Simulation summary

| compound | symmetry | system | method | remark | result |
|---|---|---|---|---|---|
| DyPtGa | Pnma | (001) surface, 3.8 Å film | DFT (PBEsol) | - | magnetic moment 1.54 μB/atom |
| Ba1 H4 Ni1 Sr1 | Cmcm, no. 63 | - | r2SCAN meta-GGA | - | electron effective mass m* 0.53 m_0 |
| Ir1 Mg1 Zn2 | Fmmm, no. 69 | - | r2SCAN meta-GGA | - | cell volume per atom 14.3 Å^3/atom |
| Hf1 S2 Se2 Zr1 | P21/m, no. 11 | neutral point defect v_Hf, vs. pure elements, 24 atoms/cell | LAK | doubtful: it includes the strain energy of another functional's geometry | energy of formation 6.38 eV |
| GaNbO4 | I41md | (110) surface, 7.0 Å film | r²SCAN+rVV10 | - | CBM depth below vacuum 4.74 eV |
| Cs1 Cu1 F3 | P4/mbm, no. 127 | - | DFT (PBEsol) | doubtful; without LO-TO splitting | highest Γ-point phonon frequency 532 cm-1 |
| Hf2TaNb3C6 | P-3m1 | - | DFT (PBEsol) | - | near-Fermi-level density of states (DOS, window half-width ≈ 0.4 eV) 0.319 states/eV per atom |
| C | R-3m, no. 166 | point defect P_C (site 1 of 2), site fraction 1/64 | HSE06 hybrid DFT | - | computed energy gap between occupied and unoccupied states 0.038 eV; net spin magnetisation per cell 1 μB; largest on-site spin moment 0.071 μB |
| Ca3 La3 Pd4 | C2, no. 5 | point defect Pt_Pd (site 1 of 3), site fraction 1/12 | HSE06 hybrid DFT | doubtful: it includes the strain energy of another functional's geometry | substitution energy -0.63 eV |
| Bi1 Cu2 O2 Se2 Y1 | P4mm, no. 99 | point defect Zr_Y, site fraction 1/4 | DD-PBE0 | doubtful | net spin magnetisation per cell 0.250 μB; largest on-site spin moment 0.126 μB |
| Ca2Ga2O5 | Ima2 | Al substituting for Ga (6-fold site), 1 in 8 | HSE06 hybrid DFT | - | computed largest energy gap near the Fermi level 4.271 eV; computed energy gap between occupied and unoccupied states 4.271 eV |
| Mg2CuAl | - | (0001) film, about 13 Å thick (on the ordered crystal's own axes), with Cd for the outermost Mg | DFT (PBEsol) | - | workfunction 3.71 eV |
| Ag1 Sn5 Sr2 | I4mm, no. 107 | point defect Ga_Sn (8-fold site), site fraction 1/20 | DFT (PBEsol) | - | near-Fermi-level density of states (DOS, window half-width ≈ 0.4 eV) 0.433 states/eV per atom |
| (10-10) Ba1 Mn1 P2 Se8 surface | P-3, no. 147 | t_film = 5.3 Å | DFT (PBEsol) | - | surface energy γ 0.34 J m-2 |
| (001) Ag1 Zn4 surface | C2/m, no. 12 | t_film = 5.5 Å | r2SCAN meta-GGA | doubtful | near-Fermi-level density of states (DOS, window half-width ≈ 0.2 eV) 0.327 states/eV per atom |
| Cs2PdCl4 | P4/mmm | Rb substituting for Cs, 25% Rb | GW (G0W0 from r²SCAN) | - | computed largest energy gap near the Fermi level 4.694 eV; computed energy gap between occupied and unoccupied states 4.694 eV |
| Ge1 S1 Se7 Sn3 | Cm, no. 8 | - | HISS | - | computed bandgap 1.32 eV |
| Bi1 Sb5 Se6 Te3 | Cm, no. 8 | freestanding sheet, 1L | DFT-LDA | doubtful: it includes the strain energy of another functional's geometry | enthalpy of formation -0.12 eV/atom |
| In1 Sc1 Zr4 | Cmmm, no. 65 | - | DFT (PBEsol) | - | Debye temperature from elastic constants 264.6 K |
| delafossite AgInO2 | R-3m, no. 166 | point defect Ga_Ag, site fraction 1/7 | r2SCAN meta-GGA | - | substitution energy -0.43 eV |
| (11-20) In1 Sc2 Se1 surface | R-3m, no. 166 | t_film = 7.3 Å | r2SCAN meta-GGA | - | surface energy γ 1.04 J m-2 |
| (110) Mg3 Sn1 Zn2 surface | P4/mmm, no. 123 | t_film = 7.0 Å | r2SCAN meta-GGA | - | workfunction 4.00 eV |
| Al1 In3 La4 O4 | I4mm, no. 107 | - | r2SCAN meta-GGA | - | enthalpy of formation -2.26 eV/atom |
| CsYSnCl6 | P312 | (11-20) surface, 3.6 Å film | HSE06 hybrid DFT | - | E_vac − E_VBM 7.02 eV |